Simulation summary

We ran r²SCAN+rVV10 on one triplet O2 molecule in vitreous Ta2O5 (most stable site in a single supercell, center 2.51 Å from the nearest unperturbed host atom, shortest guest–host distance d(O–O) = 2.62 Å) (remark: not checked against measurements; a learned potential made the glass; the search can miss sites where the gas takes an electron or reacts) and found that its solution energy (from the free gas, negative if bound) is -0.07 eV and its zero-point correction to the solution energy is 0.05 eV.
When the Ru_Al defect in AlSc (Pm-3m, no. 221) is calculated with RPBE on r²SCAN geometries (remark: not checked against measurements), the solution energy (against bulk Ru and bulk Al) is -0.66 eV.
When the Re_Mo defect in trimolybdenum silicide (Mo3Si) (Pm-3n, no. 223) is calculated with RPBE on r²SCAN geometries (remark: not checked against measurements), the solution energy (against bulk Re and bulk Mo) is 0.45 eV.
We ran PBEsol on r²SCAN geometries on interstitial Zr in a-SiCN:H with 39 at.% H (total cell charge 0, mean over cells of the lowest-energy site) (remark: not checked against measurements; the glass is a bond-switching model) and found that its solution energy (against bulk Zr) is 0.26 eV and its solution energy (against a free Zr atom) is -6.52 eV.